DFT results

HSE run on GeTi (space group F-43m, No. 216), fixed SnGe cell finished: calculated energy band gap = 0.9 eV
GGA-PBE run on TaW6 (space group Fmmm) finished: calculated energy band gap = 0.0 eV